First-principles data

Within r2SCANh, Ag3AsS4 (Pmn21) is found to have a calculated smallest direct gap of 1.55 eV, a calculated band gap including spin-orbit coupling of 1.54 eV, a mass per unit volume of 4.83 g cm⁻³ and a decomposition energy (negative if stable) of -7 meV atom⁻¹.
Within r2SCAN+rVV10, ScInTe3 (R3m) is found to have a calculated smallest direct gap of 1.07 eV.